Calculated properties

formula, symmetry, case, theory, result
HfNi3Au2, Cmc21, -, r²SCAN, energy of formation -0.31 eV per atom
Co₂NiAl₂, I4/mmm, -, r²SCAN, net moment 0.63 μB per atom
LiEu₃N₂, P-6m2, -, r²SCAN, net moment 3.45 μB per atom
anti-post-perovskite V₃PN, -, -, GGA-PBE, shear modulus 104 GPa; Young's modulus 270 GPa
Sr2CuRhO6, I4/m, -, r²SCAN, volume 12.0 Å³ per atom
Ca₂YSbO₆, R3, -, r2SCANh, computed band gap 5.57 eV
Hg₂As₃Br, C2/c, start: r²SCAN, G0W0@r2SCAN, least direct gap by G0W0 from r2SCAN 1.88 eV; excess of the least direct gap over the band gap by G0W0 from r2SCAN 0.31 eV
Zr₂BBr₂, R-3m, -, r2SCAN+rVV10, volume 21.0 Å³ per atom
BeB₃P₃O₁₃, P1, -, DD-r2SCANH, computed band gap 9.85 eV
Pb₂Cl₃F, Cc, -, HSE06, energy of formation -1.50 eV per atom
Hg3CrO6, P-1, no spin, r2SCAN+rVV10, energy of formation -1.03 eV per atom
Sc2Pd3Sn3, P63/mcm, -, r²SCAN, volume 20.5 Å³ per atom